First-principles data

When the (100) surface of matlockite-type BaFCl (P4/nmm) (4.4 Å film) is calculated with r²SCAN, the specific surface energy is 0.40 J m⁻².
We ran HSEsol on a SrYAu₂Zn₂(112̄0) slab (No. 164) (4.5 Å film) (remark: doubtful: it includes the strain energy of another functional's geometry) and found that its specific surface energy is 1.09 J m⁻².
When a Ge₅S₂Se₂Te(112̄0) slab (No. 160) (5.9 Å film) is calculated with HSE12+SOC (remark: doubtful: it includes the strain energy of another functional's geometry), the specific surface energy is 0.27 J m⁻².
We ran PBEsol on a LuCuO₂(112̄0) slab (No. 166) (6.8 Å film) and found that its specific surface energy is 1.06 J m⁻².
When a MgRh₂Bi₄(101̄1) slab (No. 166) (3.9 Å film) is calculated with HISS (remark: doubtful: it includes the strain energy of another functional's geometry), the specific surface energy is 0.59 J m⁻².
We ran r²SCAN on a (100) slab of nickel(II) selenite (NiSeO₃) (No. 62) (11.7 Å film) (remark: not the ground state) and found that its specific surface energy is 0.65 J m⁻².
We ran HSE06 on a Mg₄In₂N(110) slab (No. 141) (6.2 Å film) (remark: doubtful: it includes the strain energy of another functional's geometry) and found that its specific surface energy is 0.99 J m⁻².
We ran r²SCAN on a Fe₂CoB₂(101) slab (No. 127) (7.6 Å film) (remark: doubtful) and found that its specific surface energy is 3.01 J m⁻².
We ran mBEEF on the (100) surface of Ta3Pd (Cmmm) (3.4 Å film) (remark: doubtful: it includes the strain energy of another functional's geometry) and found that its specific surface energy is 2.57 J m⁻².
We ran PET-MAD-S 1.6 (machine-learned potential) on a MgIr₄(110) slab (No. 87) (12.9 Å film) and found that its specific surface energy is 2.98 J m⁻².
We ran r²SCAN on an InSnBi(100) slab (No. 107) (3.6 Å film) and found that its specific surface energy is 0.32 J m⁻².
When a Ba₂CdP₂(100) slab (No. 36) (8.9 Å film) is calculated with GAM (remark: doubtful: it includes the strain energy of another functional's geometry), the specific surface energy is 0.65 J m⁻².
We ran vdW-DF-cx on the (110) surface of ZrTiC (C2/m) (12.2 Å film) (remark: doubtful: it includes the strain energy of another functional's geometry) and found that its specific surface energy is 2.97 J m⁻².
When a half-Heusler TiRhSb(110) slab (6.4 Å film) is calculated with PBEsol, the specific surface energy is 1.80 J m⁻².
When a Pd₅Au₄Bi(110) slab (No. 123) (4.7 Å film) is calculated with WC (remark: doubtful: it includes the strain energy of another functional's geometry), the specific surface energy is 1.17 J m⁻².
We ran HSE06 on the (100) surface of Mg3Ru (I4/mmm) (4.1 Å film) (remark: doubtful: it includes the strain energy of another functional's geometry) and found that its specific surface energy is 0.83 J m⁻².
We ran HISS on the (010) surface of YRhGa (Pnma) (8.5 Å film) (remark: doubtful: it includes the strain energy of another functional's geometry) and found that its specific surface energy is 1.49 J m⁻².
We ran r²SCAN on a MgSc₂Pt₂(100) slab (No. 127) (11.2 Å film) and found that its specific surface energy is 1.58 J m⁻².
We ran LDA on a Pd₂Au₃In₈(100) slab (No. 65) (9.2 Å film) and found that its specific surface energy is 0.89 J m⁻².
We ran HSE06 on the (11-20) surface of LaRhGa (P63/mmc) (4.4 Å film) (remark: doubtful: it includes the strain energy of another functional's geometry) and found that its specific surface energy is 1.00 J m⁻².
When an InAl₃PAs₃(112̄0) slab (No. 160) (8.1 Å film) is calculated with HSE06, the specific surface energy is 0.75 J m⁻².
When a CaY₂Se₄(110) slab (No. 74) (8.7 Å film) is calculated with r²SCAN, the specific surface energy is 0.45 J m⁻².
We ran r²SCAN on a RhPdBi₄(101) slab (No. 123) (11.6 Å film) and found that its specific surface energy is 0.57 J m⁻².
We ran HSE06 on the (11-20) surface of Y3Sb2Se (P-3m1) (4.2 Å film) (remark: doubtful: it includes the strain energy of another functional's geometry) and found that its specific surface energy is 0.90 J m⁻².
When a CoCu₂Al(112̄0) slab (No. 160) (3.9 Å film) is calculated with r²SCAN (remark: doubtful: it includes the strain energy of another functional's geometry), the specific surface energy is 1.71 J m⁻².
When a CsHS₂O₇(010) slab (No. 2) (7.6 Å film) is calculated with r²SCAN, the specific surface energy is 0.10 J m⁻².
When a HfZrSbAs(112̄0) slab (No. 187) (7.7 Å film) is calculated with HSE06 (remark: doubtful: it includes the strain energy of another functional's geometry), the specific surface energy is 1.48 J m⁻².
We ran PBEsol on the (10-11) surface of Ti (P6/mmm) (15.9 Å film) and found that its specific surface energy is 2.21 J m⁻². Experimentally, Ti (P63/mmc) has a mean surface energy of 1.7 J/m².
We ran LDA on a FeGeOS(010) slab (No. 19) (7.2 Å film) (remark: doubtful: it includes the strain energy of another functional's geometry) and found that its specific surface energy is 0.81 J m⁻².
We ran r²SCAN+D3(BJ)-ATM on an AgCu₄Al₂(100) slab (No. 139) (7.5 Å film) (remark: doubtful: it includes the strain energy of another functional's geometry) and found that its specific surface energy is 1.88 J m⁻².
When the (110) surface of NbNiSn (F-43m) (8.4 Å film) is calculated with optB86b-vdW (remark: doubtful: it includes the strain energy of another functional's geometry), the specific surface energy is 1.63 J m⁻².
We ran PET-MAD-S 1.6 (machine-learned potential) on a ZrTa₅Ru₆(001) slab (No. 10) (6.8 Å film) and found that its specific surface energy is 2.52 J m⁻².